Simulation summary

PBEsol ΔSCF on r²SCAN+rVV10 geometries predicts that a C atom (in a molecule with no bond to the surface; bonded to 4 C) of intact adsorbed dicobalt hexacarbonyl tert-butylacetylene on amorphous SiO₂ with 4.1 OH groups/nm² (areal coverage of 0.69 per square nanometer) (remark: not checked against measurements; one small patch, and a learned potential made the glass; the surface is metastable, as it has a lower form) has a core-level C 1s binding-energy shift (relative to C bonded to 4 C in gaseous CCTBA) of -0.90 eV.